Computed values

compound  system  functional  remark  segregation energy from a substitutional site in bulk CuAl2 (negative if bound) [eV]
Ta substituting for Al at the (112)[1-10] symmetric tilt grain boundary in θ-CuAl2  substituting for Al 0.9 Å from the boundary plane, one solute atom per 0.83 nm²  r2SCAN  not checked against measurements  -0.50
P in place of Cu at the metastable CSL interface of Al-terminated θ-CuAl₂ (001) and N-terminated TaN (0001) in the WC structure type  substitutional at the Cu site under greatest compression, 1.08 nm² per solute, 3:15 supercell matching, rotation 15°, in-plane strain in TaN of 0.1% and -3.7%  r2SCAN  not checked against measurements; an idealized interface, with no sites tried inside the TaN; the clean interface may be only metastable; a lower structure may exist  -0.50